When an m-Hf₀.₅Zr₀.₅O₂ (111) slab in vacuum (P21/c, 5 cation layers) (Hf/Zr alternating plane by plane, after adsorption of 4 H₂O per side per 49 Å² cell) is calculated with r2SCAN on r2SCAN+rVV10 geometries (remark: not checked against measurements), the E_rel w.r.t. monoclinic P21/c bulk and H₂O(g) at 0 K is -58.9 meV per cation.
When an m-HfO₂ (011) slab in vacuum (P21/c, 8 cation layers) (H₂O uptake: 2 per 37 Å² per face) is calculated with r2SCAN on r2SCAN+rVV10 geometries (remark: not checked against measurements), the E_rel w.r.t. monoclinic P21/c bulk and H₂O(g) at 0 K is 44.5 meV per cation.
We ran r2SCAN+rVV10 on a slab model of the tetragonal ZrO₂ (100) surface (P42/nmc, free-standing, 8 cation layers) (indexed with a = 3.6 Å, b = 3.6 Å, c = 5.2 Å, coverage of 4 H₂O per 37 Å² on each surface) (remark: not checked against measurements) and found that its E_rel w.r.t. monoclinic P21/c bulk and H₂O(g) at 0 K is -80.1 meV per cation and its parent bulk phase energy with the monoclinic (P21/c) bulk set to zero is 60.9 meV per cation.